First-principles data

We ran HSE on GaLi₂Se₄Tl (No. 82) and found that its computed minimum vertical gap between the valence and conduction bands is 2.20 eV, its computed E_g (with SOC) is 2.07 eV and its computed minimum direct band gap with spin-orbit coupling is 2.07 eV.
When Cl₂I₄TcTl₂ (No. 12) is calculated with HSE, the computed minimum vertical gap between the valence and conduction bands is 1.65 eV.
We ran HSE on C₂LiN₄Y (No. 60) and found that its computed minimum vertical gap between the valence and conduction bands is 4.90 eV and its computed E_g (with SOC) is 4.85 eV.
We ran HSE on C₁₅H₁₀Cl₂O (No. 2) and found that its computed minimum vertical gap between the valence and conduction bands is 2.97 eV and its computed E_g (with SOC) is 2.95 eV.
When C₂CsO₆Pr (No. 2) is calculated with HSE (remark: 4f levels left out), the computed minimum vertical gap between the valence and conduction bands is 6.52 eV.
We ran HSE on AuNa₃O (No. 221) and found that its computed minimum vertical gap between the valence and conduction bands is 1.81 eV, its computed E_g (with SOC) is 1.76 eV and its computed minimum direct band gap with spin-orbit coupling is 1.76 eV.
We ran r²SCAN on CsNpWO6 (Imma) and found that its computed minimum vertical gap between the valence and conduction bands is 0.49 eV and its computed E_g (with SOC) is 0.15 eV.
We ran HSE on Sm2(CN2)3 (C2/m) (remark: 4f levels left out) and found that its computed minimum vertical gap between the valence and conduction bands is 3.72 eV.
We ran HSE on Br₈CdK₃Rb₃ (No. 166) and found that its computed minimum vertical gap between the valence and conduction bands is 4.66 eV and its computed E_g (with SOC) is 4.55 eV.
When BaNa₂O₇Ta₂ (No. 139) is calculated with HSE, the computed minimum vertical gap between the valence and conduction bands is 3.91 eV, the computed E_g (with SOC) is 3.55 eV and the computed minimum direct band gap with spin-orbit coupling is 3.84 eV.
We ran HSE on Cl₆RbSrTl (No. 163) and found that its computed minimum vertical gap between the valence and conduction bands is 3.91 eV, its computed E_g (with SOC) is 3.91 eV and its computed minimum direct band gap with spin-orbit coupling is 3.91 eV.
When Cs2CaEuBi2 (P-4m2) is calculated with HSE, the computed minimum vertical gap between the valence and conduction bands is 1.49 eV.
We ran HSE on BiFe₂O₆Sc (No. 146) and found that its computed minimum vertical gap between the valence and conduction bands is 3.21 eV and its computed E_g (with SOC) is 2.98 eV.
When CrCu₂S₄Si (No. 121) is calculated with HSE, the computed minimum vertical gap between the valence and conduction bands is 1.68 eV.
When MgMnO₄Sn (No. 74) is calculated with HSE, the computed minimum vertical gap between the valence and conduction bands is 1.65 eV and the computed E_g (with SOC) is 1.65 eV.
We ran HSE on FeI₆U (No. 12) and found that its computed minimum vertical gap between the valence and conduction bands is 2.55 eV.